{"formula": "RbKNaTlF6", "sg": "P21", "xc": "r²SCAN", "electron self-trapping energy [eV]": 1.63, "depth of the self-trapped electron's level [eV]": 3.65, "self-trapping energy of an electron on a metal or metalloid [eV]": 1.63}
{"formula": "V2O5", "sg": "P4/nmm", "xc": "r2SCAN+rVV10", "electron self-trapping energy [eV]": 0.15, "depth of the self-trapped electron's level [eV]": 0.62}
{"formula": "Sr2Zr2V2O11", "sg": "R32", "xc": "r²SCAN", "electron self-trapping energy [eV]": 0.82, "depth of the self-trapped electron's level [eV]": 1.97, "self-trapping energy of an electron on a metal or metalloid [eV]": 0.82}
{"formula": "Ti₂GeO₆", "sg": "Pbcn", "xc": "r²SCAN", "electron self-trapping energy [eV]": 0.28, "depth of the self-trapped electron's level [eV]": 0.93}
{"formula": "CsRbNaTlF₆", "sg": "F4̄3m", "xc": "r²SCAN", "electron self-trapping energy [eV]": 1.27, "depth of the self-trapped electron's level [eV]": 3.11, "self-trapping energy of an electron on a metal or metalloid [eV]": 1.27}
{"formula": "Li₈TlPb₂BiO₁₂", "sg": "P2", "xc": "r²SCAN", "remark": "no self-trapped carrier was found", "electron self-trapping energy [eV]": 0.00}
{"formula": "AgAlSiO₄", "sg": "P6₃", "xc": "r²SCAN", "electron self-trapping energy [eV]": 0.88, "depth of the self-trapped electron's level [eV]": 2.66, "depth of the level of an electron self-trapped on Ag [eV]": 2.66}
{"formula": "BaMg₂O₃", "sg": "Immm", "xc": "r²SCAN", "remark": "no self-trapped carrier was found", "electron self-trapping energy [eV]": 0.00}